{"formula": "thermal ALD of CoSi2 on Co/Si-terminated CoSi2(110) from Co2(CO)8, then SiHCl3, then H2", "case": "doses: 10 Pa for 2 s then 100 Pa for 10 s then 100 Pa for 10 s, with 5 s purges", "xc": "a mean-field microkinetic model on RPBE//rev-vdW-DF2 (worse than guessing on published processes)", "remark": "this model missed its lab check; growth from the precursor alone may be false; the model has no sink for the precursor's carbon, so any that stays limits growth; unlimited, CVD-like growth from an endless supply of gas, off the film's composition", "net GPC (Co, 400 °C) [atoms/nm²]": 0.92, "net GPC (Si, 400 °C) [atoms/nm²]": 0.025}
{"formula": "thermal ALD of Co on Co(0001) from Co(iPr-amd)2, then O3", "case": "doses: 10 Pa for 2 s then 100 Pa for 10 s, with 5 s purges, iPr-amd: N,N'-diisopropylacetamidinate", "xc": "a mean-field microkinetic model on r²SCAN+rVV10//rev-vdW-DF2 (worse than guessing on published processes)", "remark": "this model missed its lab check; the growth of metal is probably false, as such processes give oxides; the precursor already loosens a ligand as it lands; the model has no sink for the precursor's carbon, so any that stays limits growth; the precursor may be bound too weakly, as this method favours another spin; saturation is unsure, as dense layers rebuild the surface; self-limited growth", "net GPC (Co, 400 °C) [atoms/nm²]": 1.1}